DFT results

PtSeTe in P3m1 was studied in PBE+D3(BJ), where its formation energy from the elements equals -0.38 eV atom⁻¹.

Within DFT (PBE), the (010) surface of WPdSi in Pnma (3.6 Å film) is found to have a calculated bandgap energy of 0.00 eV.

Within PET-OMat-S (machine-learned potential), NiSi2(111) in Fm-3m (t_film = 12.6 Å) is found to have a specific surface energy of 1.11 J/m2.

Within r2SCAN meta-GGA, Sc2Ge4TaNbO16 in C2 (remark: doubtful: it includes the strain energy of another functional's geometry) is found to have a formation energy from the elements of -2.61 eV atom⁻¹.

Within GLLB-SC, rutile SnO2 is found to have a calculated Eg^dir of 3.141 eV. Experiment gives it a band gap of 3.6 eV (tetragonal).

Within r2SCAN meta-GGA, a neutral gold-on-indium antisite (AuIn) in RbAu4In2 in I4/mcm (28-atom host supercell, chemical potentials taken from the elemental phases) is found to have an E_form of 0.65 eV.

CdHgTe2 in R3m was studied in r2SCAN meta-GGA, where its atomic volume equals 35.4 Å^3/atom.

zinc-blende SiGe was studied in r2SCAN meta-GGA, where its cell parameter a equals 5.543 Å.

Y3InP3N in P4/mmm was studied in r2SCAN meta-GGA, where its formation energy from the elements equals -1.16 eV atom⁻¹.

A neutral Hf vacancy (site 2 of 2) in HfZrN2 in P-3m1 (36-atom cell, from the pure elements) was studied in DFT (PBEsol) (remark: doubtful), where its E_form equals 2.66 eV.

The (100) surface of tetragonal Fe2As in P4/nmm (9.2 Å film) was studied in r²SCAN+rVV10 (remark: doubtful: it includes the strain energy of another functional's geometry), where its specific surface energy equals 1.47 J/m2.

Bismuth at the selenium position (BiSe) in WSSe in P-6m2 (substitution level 1/8) was studied in HSE06 hybrid DFT (remark: doubtful: the k-mesh, or the interpolation on it, may be too coarse), where its net spin magnetization integrated over the cell equals 0.000 μ_B and its maximum local spin moment equals 0.000 μ_B.

MnFePt in P3m1 was studied in DFT-LDA, where its calculated bandgap energy equals 0.00 eV.

The (010) surface of Pt2Mo-type VNi2 in Immm (7.0 Å film) was studied in DFT-LDA, where its D(E) averaged from about 0.2 eV below to about 0.2 eV above EF equals 1.240 states/eV per atom.

The (10-10) surface of delta-AuSn in P63/mmc (7.6 Å film) was studied in DFT (PBE), where its specific surface energy equals 0.53 J/m2.

Within PET-OMat-S (machine-learned potential), Ni3Sn(0001) in P63/mmc (t_film = 4.2 Å) is found to have a specific surface energy of 1.33 J/m2.

Within DFT (PBE), hexagonal RhB(10-10) (t_film = 5.8 Å) (remark: doubtful: it includes the strain energy of another functional's geometry) is found to have a specific surface energy of 2.34 J/m2.

Zn3STe2(100) in I-4m2 (t_film = 6.3 Å) was studied in Stillinger-Weber (force field), where its specific surface energy equals 0.81 J/m2.

Within PET-OMat-S+D3(BJ) (machine-learned potential), InGaSbP in Cm is found to have an atomic volume of 26.9 Å^3/atom.

Within vdW-DF-cx, Hf2TiC3(110) in I4/mmm (t_film = 11.3 Å) (remark: doubtful: it includes the strain energy of another functional's geometry) is found to have a specific surface energy of 2.08 J/m2.

Within PET-MAD-S 1.6 (machine-learned potential), a sheet of Al5InTe3Se3 is found to have a formation energy from the elements of -0.61 eV atom⁻¹.

The (010) surface of AuCuSn2 in Pnnm (10.9 Å film) was studied in DFT (PBEsol), where its mean nearest-neighbor separation equals 2.651 Å, its distance between the top and bottom atomic planes of the slab equals 9.330 Å and its separation of the closest pair of atoms equals 2.611 Å.

Within DFT (PBEsol), antimony at the silicon position (SbSi) in FeB-type TiSi in Pnma (x_Sb = 6.25%) is found to have a cell parameter a of 6.489 Å, a b lattice parameter of 3.657 Å, a unit cell dimension c of 4.994 Å, a mean distance between the dopant and its 9 nearest neighbours of 2.682 Å and a per-atom volume change ΔV/V0 of 2.185 %.

Hf3Zr3N6S2O in Cm was studied in r2SCAN meta-GGA, where its conduction-band effective mass equals 0.58 m₀.